When the reaction [C4H9S]* + Ru(tmm)(CO)3 → [C4H9S]Ru(tmm)(CO)2* + CO (Ru(tmm)(CO)3 = tricarbonyl(trimethylenemethane)ruthenium) at a full inhibitor layer of butanethiol (bound by BuSH → C4H9S* + ½ H2; 5.9 per nm²) on clean Cu(100) surface (1.01 nm² supercell, gas pressure 10 Pa) is calculated with transition-state theory on r²SCAN+rVV10 (remark: not checked against measurements; from a constrained structure, not a true saddle; with estimated vibrations), the log10 of the prefactor of the reaction from the adsorbed state in s⁻¹ at 250 °C is 12.8 and the log10 of the rate constant from the adsorbed state in s⁻¹ at 250 °C is -48.4.

When the reaction O-H* + RuO4 → O-RuO3(OH)* at a full inhibitor layer of (dimethylamino)dimethyl(octyl)silane (bound by SiMe2(nOct)(NMe2) + H* → SiC10H23* + C2H7N; 2.8 per nm²) on a-SiO2 with an OH site density of 4.1 sites/nm² (1.45 nm² supercell, gas pressure 10 Pa) is calculated with transition-state theory on r²SCAN+rVV10 (remark: not checked against measurements; an unconfirmed saddle; one patch of a glass that a learned potential made; the slab has a lower form; with estimated vibrations), the log10 of the prefactor of the reaction from the adsorbed state in s⁻¹ at 250 °C is 11.2 and the log10 of the rate constant from the adsorbed state in s⁻¹ at 250 °C is -4.5.

When H2 adsorbed on Cu2O(100) with 5.6 bridging OH per nm² (a model of copper's native oxide), carrying the product of Ru(cymene)(chd) → C16H21Ru* + H* (by C-H scission, and then H2O leaves to the gas, taking the surface's OH with it) (in-plane cell area 1.43 nm²) is calculated with r²SCAN+rVV10 (remark: the precursor's own reaction is doubtful), the Δμ per cell on adsorption (positive for positive end outward) is 0.01 e Å, the zero-point energy correction to the adsorption energy is 0.07 eV and the molar entropy of adsorption (harmonic) at 250 °C and 1 bar is -87 J/(mol K).

When tris(cyclopentadienyl)lanthanum adsorbed on a full inhibitor layer of butanethiol (bound by BuSH → C4H9S* + ½ H2; 6.1 per nm²) on clean W(110) surface (1.48 nm² supercell, gas pressure 10 Pa) is calculated with transition-state theory on optB88-vdW//r²SCAN+rVV10 (remark: not checked against measurements; with estimated vibrations), the log10 of the equilibrium site occupancy (fraction of sites) by the intact molecule at 250 °C, neglecting reactions is -6.7.

When the reaction N-H* + RuCp2 → N-Ru(C5H5)* + CpH (RuCp2 = bis(cyclopentadienyl)ruthenium) on amorphous Si3N4 with F and NH surface densities of 4.3 and 4.3 nm⁻², respectively (in-plane cell area 1.16 nm²) is calculated with HSE06-D3(BJ)//r²SCAN+rVV10 (remark: not checked against measurements; its edge-sharing tetrahedra may be unusually reactive; one patch of a glass that a learned potential made; the slab has a lower form), the reaction energy from the separated reactants to the adsorbed products is 0.82 eV, the overall reaction energy, separated reactants to separated products is 2.54 eV and the energy required to desorb the gaseous product is 1.71 eV.

When the reaction Mo(CO)5* + H2 → Mo(CO)4(H2)* + CO on amorphous HfO2 surface with 6.7 OH groups per nm² after chemisorption of Mo(CO)6 as Mo(CO)5* with elimination of CO (1.19 nm² supercell, gas pressure 10 Pa) is calculated with transition-state theory on HSE06-D3(BJ)//r²SCAN+rVV10 (remark: not checked against measurements; one patch of a glass that a learned potential made; the ligand could probably leave far faster unaided), the log10 of the site-normalized net reaction rate in s⁻¹ at 150 °C, with competing channels neglected is -6.2, the log10 of the site-normalized net reaction rate in s⁻¹ at 250 °C, with competing channels neglected is -3.8, the log10 of the site-normalized net reaction rate in s⁻¹ at 350 °C, with competing channels neglected is -2.2 and the log10 of the site-normalized net reaction rate in s⁻¹ at 450 °C, with competing channels neglected is -1.0.

When the reaction BuSH → SBu* + H* (by S-H scission, with the H going to the surface's N; BuSH = butanethiol) on bare c-TaN(100) (distorted) (in-plane cell area 1.54 nm²) is calculated with r²SCAN+rVV10 (remark: not checked against measurements; a structure isn't fully relaxed; its electronic state is in doubt; the ideal slab's distortion is peculiar to this cell), the reaction energy from the separated reactants to the adsorbed products is -1.56 eV.

We ran r²SCAN+rVV10 on the reaction Mo(CO)6 → Mo(CO)5* + CO on NH/TiN(111) (1 ML, adsorbed at the next-layer N sites) (in-plane cell area 0.93 nm²) and found that its dTS(Mo–C) of the bond cleaved in the reaction is 3.34 Å, its TS imaginary frequency (lower bound) is 65 cm⁻¹ and its zero-point vibrational energy (ZPVE) correction to the transition-state energy vs separated reactants is -0.06 eV.

When the reaction [C6H5N]H* + Hf(NMe2)4 → [C6H5N]Hf(NMe2)3* + HNMe2 (Hf(NMe2)4 = tetrakis(dimethylamido)hafnium) at a full inhibitor layer of aniline (bound by aniline + OH* → C6H6N* + H2O; 4.9 per nm²) on hydroxylated wurtzite ZnO(0001) (5.6 bridging OH/nm²) (1.44 nm² supercell, gas pressure 10 Pa) is calculated with transition-state theory on r²SCAN+rVV10 (remark: not checked against measurements; from a constrained structure, not a true saddle; the polar slab has an unscreened field; with estimated vibrations), the log10 of the prefactor of the reaction from the adsorbed state in s⁻¹ at 250 °C is 7.7 and the log10 of the rate constant from the adsorbed state in s⁻¹ at 250 °C is -63.6.

We ran transition-state theory on optB88-vdW//r²SCAN+rVV10 on the reaction Ru(dmbd)(CO)2* + H2 → RuH(CO)2(dmbd·H)* on hydroxylated monoclinic ZrO2(-111), with 4.5 bridging OH per nm², carrying the product of Ru(dmbd)(CO)3 → Ru(dmbd)(CO)2* + CO (1.33 nm² supercell, gas pressure 10 Pa) (remark: not checked against measurements; an unconfirmed saddle; the product can fall back, so it assumes a further step that takes 1 s; with estimated vibrations) and found that its log10 of the site-normalized net reaction rate in s⁻¹ at 150 °C, with competing channels neglected is -16.1, its log10 of the site-normalized net reaction rate in s⁻¹ at 250 °C, with competing channels neglected is -15.0, its log10 of the site-normalized net reaction rate in s⁻¹ at 350 °C, with competing channels neglected is -14.2 and its log10 of the site-normalized net reaction rate in s⁻¹ at 450 °C, with competing channels neglected is -13.7.

We ran transition-state theory on r²SCAN+rVV10 on the reaction Ge-H* + MoCl5 → Ge-Cl* + MoHCl4 on 2×1 reconstruction of the Si0.5Ge0.5 (100) surface terminated with one hydrogen per dimerized atom (1.22 nm² supercell, gas pressure 10 Pa) (remark: this method missed its lab check on sticking probabilities; one random arrangement of the alloy; with estimated vibrations) and found that its log10 of the prefactor of the reaction from the adsorbed state in s⁻¹ at 250 °C is 12.1 and its log10 of the rate constant from the adsorbed state in s⁻¹ at 250 °C is 6.1.

When bis(ethylcyclopentadienyl)ruthenium adsorbed on a full inhibitor layer of phenylphosphonic acid (bound by PhPO3H2 → PC6H6O3* + ½ H2; 1.9 per nm²), less one molecule per cell, on clean Ru(0001) surface (in-plane cell area 1.57 nm²) is calculated with r²SCAN+rVV10 (remark: not checked against measurements), the adsorption energy of the intact molecule, negative when bound is -1.44 eV.

We ran transition-state theory on optB88-vdW//r²SCAN+rVV10 on the reaction Ru(tmm)(CO)3 → Ru(tmm)(CO)2* + CO (Ru(tmm)(CO)3 = tricarbonyl(trimethylenemethane)ruthenium) at a full inhibitor layer of pyridine (bound by pyridine → C5H4N* + H*; 2.0 per nm²), less one molecule per cell, on a-MoO3 with 4.1 OH/nm² (Mo native oxide model) (1.46 nm² supercell, gas pressure 10 Pa) (remark: not checked against measurements; from a constrained structure, not a true saddle; one patch of a glass that a learned potential made; with estimated vibrations) and found that its log10 of the site-normalized net reaction rate in s⁻¹ at 150 °C, with competing channels neglected is -9.9, its log10 of the site-normalized net reaction rate in s⁻¹ at 250 °C, with competing channels neglected is -7.9 and its log10 of the site-normalized net reaction rate in s⁻¹ at 350 °C, with competing channels neglected is -6.6.

We ran transition-state theory on optB88-vdW//r²SCAN+rVV10 on the reaction O-H* + Ru(cymene)(chd) → O-Ru(chd)(cymene·H)* (Ru(cymene)(chd) = (1,3-cyclohexadiene)(p-cymene)ruthenium) on wurtzite CoO(0001) with 5.7 bridging OH per nm² (a model of cobalt's native oxide) (1.40 nm² cell, gas at 10 Pa) (remark: r2SCAN+rVV10 missed its lab check on sticking probabilities; a lower path may exist; this method nearly closes the oxide's gap; with estimated vibrations) and found that its log10 of the rate constant from the adsorbed state in s⁻¹ at 250 °C is -2.9.

We ran transition-state theory on HSE06-D3(BJ)//r²SCAN+rVV10 on MoCl5 adsorbed on a full inhibitor layer of trimethoxy(propyl)silane (bound by Si(nPr)(OMe)3 + H* → SiC5H13O2* + CH4O; 1.6 per nm²) on a-Ta2O5 with an OH site density of 4.7 sites/nm² (1.27 nm² supercell, gas pressure 10 Pa) (remark: not checked against measurements; one patch of a glass that a learned potential made; the slab has a lower form; with estimated vibrations) and found that its log10 of the equilibrium site occupancy (fraction of sites) by the intact molecule at 400 °C, neglecting reactions is -4.0.

We ran optB88-vdW//r²SCAN+rVV10 on the reaction HfCp(NMe2)3 → Hf(NMe2)3* + C5H5* (HfCp(NMe2)3 = (cyclopentadienyl)tris(dimethylamido)hafnium) on Mo(110) with a (2×1) overlayer of 0.5 ML O in threefold hollow sites (in-plane cell area 1.12 nm²) (remark: not checked against measurements) and found that its ΔEr for forming the adsorbed products from the non-interacting reactants, with the surface annealed is -2.21 eV.

When the reaction [C4H9S]* + Hf(NMe2)4 → NMe2* + [C4H9S]Hf(NMe2)3 (Hf(NMe2)4 = tetrakis(dimethylamido)hafnium) at a full inhibitor layer of butanethiol (bound by BuSH + NH2* → C4H9S* + NH3; 3.4 per nm²), less one molecule per cell, on Si(100)-(2×1) with one Si–NH2 and one Si–H per dimer and all Si–NH2 sites along the same edge of the row (1.18 nm² supercell, gas pressure 10 Pa) is calculated with transition-state theory on optB88-vdW//r²SCAN+rVV10 (remark: not checked against measurements; from a constrained structure, not a true saddle; with estimated vibrations), the log10 of the rate constant from the adsorbed state in s⁻¹ at 250 °C is -1.4.

We ran transition-state theory on rev-vdW-DF2//r²SCAN+rVV10 on the reaction O-H* + InCp → O-In* + CpH (InCp = (cyclopentadienyl)indium) at a full inhibitor layer of aniline (bound by aniline + OH* → C6H6N* + H2O; 4.5 per nm²), less one molecule per cell, on a-Al2O3 with an OH site density of 7.2 sites/nm² (1.11 nm² supercell, gas pressure 10 Pa) (remark: not checked against measurements; one patch of a glass that a learned potential made; the slab has a lower form; with estimated vibrations) and found that its log10 of the site-normalized net reaction rate in s⁻¹ at 150 °C, with competing channels neglected is -6.5, its log10 of the site-normalized net reaction rate in s⁻¹ at 250 °C, with competing channels neglected is -5.2 and its log10 of the site-normalized net reaction rate in s⁻¹ at 350 °C, with competing channels neglected is -4.3.